Simulation summary

[PET-MAD-S 1.6+D3(BJ) (machine-learned potential)] SrY2Se2S2 [P2, monoclinic], 2 + 2 superlattice: energy of formation = -2.39 eV per atom
[PET-OMat-S (machine-learned potential)] Ti4MnCr intermetallic [Cmmm, orthorhombic], 1 + 1 superlattice: volume = 14.9 Å³ per atom
[PET-OMAD-S (machine-learned potential)] Cu2AlInBr8 (copper aluminum indium bromide) [C2, monoclinic], 1 + 1 superlattice: volume = 29.8 Å³ per atom
[r2SCAN] CdHgRu4P2 (cadmium mercury ruthenium phosphide) [C2/m, monoclinic], 2 + 2 superlattice: energy of formation = -0.26 eV per atom
[PBEsol] Nb4PdIn [Cmmm]: volume = 17.3 Å³ per atom
[SevenNet-0+D3(BJ) (machine-learned potential)] LaAuO2 (lanthanum gold oxide) [P2/c, monoclinic]: energy of formation = -2.19 eV per atom
[PBEsol] PrTiGe (praseodymium titanium germanide) [P4/nmm, tetragonal]: largest spin moment on one atom = 2.018 μB
[HSE06] FeIr2Co [P4/mmm] (remark: doubtful: it includes the strain energy of another functional's geometry): energy of formation = -0.03 eV per atom